Formula & Symmetry & Case & Method & Remark & E$_{f}$ [eV/atom] & experiment \\
\hline
tetragonal AuCo$_{2}$Si$_{2}$ & P4/mbm, tetragonal & - & DFT-LDA & doubtful: it includes the strain energy of another functional's geometry & -0.42 & - \\
orthorhombic SnMoTa$_{3}$P$_{3}$ & Amm2, orthorhombic & - & r2SCAN-L & doubtful: it includes the strain energy of another functional's geometry & -0.47 & - \\
orthorhombic bismuth phosphate & Cmcm, orthorhombic & - & HSE & doubtful: it includes the strain energy of another functional's geometry & -2.04 & BiPO4 (monoclinic, P21/c): formation enthalpy = -2.026 eV/atom \\
La2Co4ZnGe3 & P-4m2 & - & r²SCAN & - & -0.36 & - \\
trigonal Hf$_{2}$ZrS$_{2}$Se$_{4}$ & P3m1, trigonal & - & HSE06+D3(BJ) & - & -1.65 & - \\
In2B2N3As & Pmm2 & - & HSE & - & 0.15 & - \\
monoclinic GaCuSeS & Cc, monoclinic & - & GGA-PBEsol & - & -0.54 & - \\
tetragonal RhPtB$_{2}$ & I$\bar{4}$m2, tetragonal & - & HSE & - & -0.14 & - \\
tetragonal PbSi$_{7}$C$_{8}$ & P$\bar{4}$m2, tetragonal & - & PET-OMAD-S+D3(BJ) (machine-learned potential) & - & -0.02 & - \\
monoclinic Rb$_{2}$I$_{2}$BrCl & Cm, monoclinic & (1+1) SL & GGA-PBEsol & - & -1.38 & - \\
rhombohedral In$_{7}$As$_{2}$Sb$_{5}$ & R3m, rhombohedral & - & PET-MAD-S 1.6 (machine-learned potential) & - & -0.26 & - \\
In3Al2PSb4 & R3m & - & optB86b-vdW & doubtful: it includes the strain energy of another functional's geometry & -0.11 & - \\
tetragonal Mg$_{4}$Na$_{2}$Cs$_{2}$As$_{3}$P & I4mm, tetragonal & - & DFT-LDA & - & -0.70 & - \\
CuAgIn2S4 & I-4 & - & WC & - & -0.47 & - \\
cubic InTa$_{3}$B & Pm$\bar{3}$m, cubic & - & r2SCAN+SOC & - & -0.02 & - \\
orthorhombic PbSi$_{2}$CGe$_{2}$ & Imm2, orthorhombic & - & optB88-vdW & - & 0.44 & - \\
hexagonal PbFe$_{3}$Ge$_{2}$ & P$\bar{6}$m2, hexagonal & - & MACE-MPA-0 (machine-learned potential) & - & 0.12 & - \\
Zr2TiS2Se4 & P3m1 & - & DFT-LDA & doubtful: it includes the strain energy of another functional's geometry & -1.35 & - \\
monoclinic YNa$_{3}$P$_{2}$O$_{8}$ & C2/m, monoclinic & - & BLYP & doubtful: it includes the strain energy of another functional's geometry & -2.64 & - \\
orthorhombic hafnium diselenide & Fddd, orthorhombic & - & PET-OMat-S (machine-learned potential) & - & -1.29 & - \\
AgInSn2 & P4/mmm & - & WC & - & 0.01 & - \\
tetragonal InPdCa$_{2}$N & P4/mmm, tetragonal & - & HSE & - & -0.44 & - \\
tetragonal In$_{4}$CuAg & P4/mmm, tetragonal & - & r²SCAN & - & -0.06 & - \\
orthorhombic hafnium monosilicide & Cmcm, orthorhombic & - & GGA-PBEsol & - & -0.90 & HfSi (Pnma): formation enthalpy = -142 kJ/mol, or -0.737 eV/atom (298 K) \\